crystal & space group & system & theory & remark & principal ¹⁷⁷Hf hyperfine value (smallest in size) [MHz] & principal ¹⁷⁷Hf hyperfine value (middle in size) [MHz] & principal ¹⁷⁷Hf hyperfine value (largest in size) [MHz] \\
\hline
monoclinic HfO$_{2}$ & - & Ba dopant on a Hf site paired with a S dopant on an O site, charge +1, spin 1/2, on the O site with 3 Hf at a mean 2.08 Å, about C1 symmetry, nucleus: Hf with 7 O at 2.09 to 2.27 Å and 1 S at 2.54 Å, 2.54 Å from the atom with the most spin & HSE & this charge is never the stable one; the isotropic part lacks core polarization & -5.79 & -6.66 & -6.99 \\
HfSiO4 & I41/amd & Mn on Hf's site, charge +2, spin 5/2, about Cs symmetry, nucleus: Hf with 8 O at 2.07 to 2.34 Å, 3.37 Å from the atom with the most spin & HSE & hardly checked against measurements for such a metal; the isotropic part lacks core polarization & 1.74 & 1.83 & 2.44 \\